{"formula": "tetragonal Co₂SeCl₂", "sg": "I4̄m2", "xc": "a test of r2SCAN's magnetic order (no splitting calculated)", "mean altermagnetic spin-splitting energy calculated with the HSE06 hybrid functional [eV]": 0.000}
{"formula": "orthorhombic AgF₂ (silver fluoride)", "sg": "Pna2₁", "xc": "a study of an altermagnet's splitting in HSE06 (with r2SCAN's k-mesh correction)", "mean altermagnetic spin-splitting energy calculated with the HSE06 hybrid functional [eV]": 0.017}
{"formula": "Fe2Mo3O8", "sg": "P63mc", "xc": "a study of an altermagnet's splitting in HSE06 (with r2SCAN+U's k-mesh correction)", "remark": "from a coarse k-mesh", "mean altermagnetic spin-splitting energy calculated with the HSE06 hybrid functional [eV]": 0.003}
{"formula": "hexagonal LiMnScSe₃ (lithium manganese scandium selenide)", "sg": "P6₃22", "xc": "a study of an altermagnet's splitting in HSE06 (with r2SCAN+rVV10's k-mesh correction)", "mean altermagnetic spin-splitting energy calculated with the HSE06 hybrid functional [eV]": 0.091}
{"formula": "tetragonal Mn₂Li₂OS₂", "sg": "I4/mmm", "xc": "a test of r2SCAN's magnetic order (no splitting calculated)", "mean altermagnetic spin-splitting energy calculated with the HSE06 hybrid functional [eV]": 0.000}
{"formula": "Ba2ErRuO6", "sg": "Fm-3m", "xc": "a test of r2SCAN's magnetic order (no splitting calculated)", "mean altermagnetic spin-splitting energy calculated with the HSE06 hybrid functional [eV]": 0.000}
{"formula": "orthorhombic Li₃CrO₄ (lithium chromium oxide)", "sg": "Pmn2₁", "xc": "a test of r2SCAN's magnetic order (no splitting calculated)", "mean altermagnetic spin-splitting energy calculated with the HSE06 hybrid functional [eV]": 0.000}
{"formula": "monoclinic K₃TaMn₂As₄ (potassium tantalum manganese arsenide)", "sg": "Cm", "xc": "a study of an altermagnet's splitting in HSE06 (with r2SCAN+rVV10's k-mesh correction)", "mean altermagnetic spin-splitting energy calculated with the HSE06 hybrid functional [eV]": 0.374}
{"formula": "orthorhombic ScCrO₄H₂", "sg": "Fdd2", "xc": "a study of an altermagnet's splitting in HSE06 (with r2SCAN's k-mesh correction)", "remark": "from a coarse k-mesh", "mean altermagnetic spin-splitting energy calculated with the HSE06 hybrid functional [eV]": 0.050}
{"formula": "tetragonal ZnFeCrO₄ (zinc iron chromium oxide)", "sg": "P4̄m2", "xc": "a test of r2SCAN's magnetic order (no splitting calculated)", "mean altermagnetic spin-splitting energy calculated with the HSE06 hybrid functional [eV]": 0.000}
{"formula": "tetragonal LiMoF₄ (lithium molybdenum fluoride)", "sg": "I4₁md", "xc": "a study of an altermagnet's splitting in HSE06 (with r2SCAN+U's k-mesh correction)", "mean altermagnetic spin-splitting energy calculated with the HSE06 hybrid functional [eV]": 0.017}
{"formula": "orthorhombic CoGeN₂", "sg": "Pna2₁", "xc": "a study of an altermagnet's splitting in HSE06 (with r2SCAN's k-mesh correction)", "mean altermagnetic spin-splitting energy calculated with the HSE06 hybrid functional [eV]": 0.027}